Calculated properties

Compound; Space group; Case; Method; Remark; Result
gas-phase reaction SiH3(OtBu) → SiH2 + tBuOH; -; -; ωB97M(2)//PBE0-D3(BJ); not checked against measurements; ΔrH(298 K) 311.1 kJ mol⁻¹
amorphous HfO2 with 6.7 OH per nm²; -; "reaction O-H* + HfCp2Me2 → O-Hf(C5H5)Me2* + CpH (HfCp2Me2 = bis(cyclopentadienyl)dimethylhafnium) at a full inhibitor layer of trimethoxy(propyl)silane (bound by Si(nPr)(OMe)3 + H* → SiC5H13O2* + CH4O; 2.5 per nm²), 1.19 nm² cell"; ωB97M-V//r2SCAN+rVV10; "not checked against measurements; from a constrained structure, not a true saddle; one patch of a glass that a learned potential made; other bonds change too"; "ETS − E(separated reactants) 3.22 eV; activation barrier relative to the adsorbed state 4.01 eV; inhibitor-induced shift in transition-state energy (inhibited minus uninhibited surface, each at its best site) 3.17 eV"
gaseous SnMe; -; name: methyltin; binary-encounter-Bethe (BEB) theory on Hartree-Fock orbitals with an ωB97M-V threshold; not checked against measurements; "maximum total electron ionization cross section σ_max 8.31 Å²; electron energy at the ionization cross section maximum 52 eV"
siloxane-bridged α-quartz SiO2(0001) with 7.0 HCl/nm² adsorbed on the bare surface; -; 1.44 nm² surface cell; r2SCAN+rVV10; a rebuilt layer, which a real surface needn't reach; change in the vacuum level from the unmodified surface, with potentials aligned deep in the slab -0.55 eV
an isolated pair of neutral Si atoms; -; lowest electronic state found, head-on collision, by centre-of-mass energy; scalar-relativistic r2SCAN; not checked against measurements; "minimum internuclear distance at a collision energy of 1 eV 1.628 Å; minimum internuclear distance at a collision energy of 3 eV 1.548 Å; minimum internuclear distance at a collision energy of 10 eV 1.377 Å; minimum internuclear distance at a collision energy of 30 eV 1.137 Å; minimum internuclear distance at a collision energy of 100 eV 0.834 Å; minimum internuclear distance at a collision energy of 300 eV 0.606 Å"
clean TiN(100) surface; -; "reaction [C2HN3]H* + RuO4 → [C2HN3]ORuO2(OH)* at a full inhibitor layer of 1,2,4-triazole (bound by triazole → C2H2N3* + ½ H2; 5.6 per nm²), A = 1.78 nm², P = 10 Pa"; transition-state theory on optB88-vdW//r2SCAN+rVV10; "not checked against measurements; with estimated vibrations"; common logarithm of the forward reaction rate coefficient (per second, from the adsorbed state) at 250 °C -3.4
thermal ALD of RuAl on Al-terminated RuAl(100) from Ru(CO)5, then AlH(CH3)2; -; doses: 10 Pa for 2 s then 100 Pa for 10 s, with 5 s purges; a mean-field microkinetic model on RPBE//rev-vdW-DF2 (worse than guessing on published processes); "this model missed its lab check; growth from the precursor alone may be false; the model has no sink for the precursor's carbon, so any that stays limits growth; some by-products' volatility is assumed; no growth of RuAl, with solid Al2O3 favoured; that may be false, as this functional puts deposition too far uphill; not yet steady"; "net areal density of Al atoms added per cycle at 200 °C 0.092 atoms/nm²; net areal density of Ru atoms added per cycle at 200 °C 0.00 atoms/nm²"
monoclinic ZrO2 (P21/c) alloyed with Ce at 6.25% of the metal sites; -; epitaxial constraint: polar phase (001), biaxial strain -2%, orientation of lowest energy for this phase, 1 SQS, Zr30Ce2O64; r2SCAN+rVV10; -; "average Born effective charge of Ce 5.59 e; average Born effective charge of Zr 5.35 e; average Born effective charge of O -2.68 e"
Ti–Br pair (neutral atoms, isolated); -; lowest electronic state found, relative to the separated-atom limit; scalar-relativistic Hartree-Fock; not checked against measurements; "pair interaction energy at an interatomic distance of 0.6 Å 750.4 eV; pair interaction energy at an interatomic distance of 0.7 Å 464.8 eV; pair interaction energy at an interatomic distance of 0.8 Å 300.2 eV; pair interaction energy at an interatomic distance of 0.9 Å 195.0 eV; pair interaction energy at an interatomic distance of 1 Å 125.5 eV; pair interaction energy at an interatomic distance of 1.1 Å 83.09 eV"
clean Co(0001) surface; -; "reaction HfCl4 → HfCl3* + Cl* at a full inhibitor layer of acetylacetone (enol) (bound by Hacac → C5H7O2* + ½ H2; 2.7 per nm²), less one molecule per cell,, A = 1.47 nm², P = 10 Pa"; transition-state theory on r2SCAN+rVV10; "not checked against measurements; from a constrained structure, not a true saddle; the product can fall back, so it assumes a further step that takes 1 s; with estimated vibrations"; "log10 of the net rate per site in s⁻¹ at 150 °C, for this reaction in the absence of competing ones -6.1; log10 of the net rate per site in s⁻¹ at 250 °C, for this reaction in the absence of competing ones -4.7; log10 of the net rate per site in s⁻¹ at 350 °C, for this reaction in the absence of competing ones -3.8"
Zr3Pd4; #148; DFT-r2SCAN optimised crystal structure; r2SCAN + Boltzmann transport with a constant mean free path; not checked against measurements; "relative resistivity change in a transverse magnetic field (orbital effect, averaged over three axes, B times mean free path of 100 T nm) 3.0 %; relative resistivity change in a transverse magnetic field (orbital effect, averaged over three axes, B times mean free path of 1000 T nm) 65 %; orbital Δρ/ρ (B ∥ I, three-axis average, Bℓ = 100 T nm) 1.7 %; orbital Δρ/ρ (B ∥ I, three-axis average, Bℓ = 1000 T nm) 32 %"
aqueous cleavage of the Si-O bond of Si(OH)-O at a corner of the prism Si6O9, on the edge between its two triangles, whose other corners bear H (a cluster model of SiO2) by HF; -; 3 extra explicit H2O, [etchant] = 1 M, associative pathway; ωB97M-V/SMD//B3LYP-D4; this method missed its lab check; ΔG(separated reactants → product complex) at 25 °C 11.1 kJ mol⁻¹
TaN; #187; WC prototype, fully relaxed shear in the (10-10)[0001] slip system; DFT (r2SCAN); this method missed its lab check; "ideal shear strength (first maximum of the true stress) 27.5 GPa; theoretical shear strength normalised by the shear modulus 0.109"
clean Ta(110) surface; -; "surface Ta atom (bonded to 10 Ta, and to O of the adsorbate; level with the adsorbate-free surface's top heavy atom; one of 3 alike) beside reacted acetic acid (split into C2H3O (on Ta) and OH (on Ta)), surface coverage 0.81 nm⁻²"; PBEsol ΔSCF on r2SCAN+rVV10 geometries; other products may be lower; "Ta 4f7/2 core-level binding energy relative to EF (calibrated against one experimental peak) 22.14 eV; Ta 4f7/2 binding energy shift relative to the substrate peak 0.58 eV"
dissociation step *CH3CCH → *CH3C + *CH on the (110) facet of NiAl terminated by both Al and Ni; -; -; RPBE//rev-vdW-DF2; -; "forward activation barrier from the adsorbed reactant 1.61 eV; transition-state energy relative to the gas-phase reactant 0.47 eV"
gaseous Ir(CO)3(NO)⁻; -; doublet, anion of: tricarbonyl(nitrosyl)iridium; ωB97X-D3(BJ); -; maximum C–Ir–N valence angle 132 °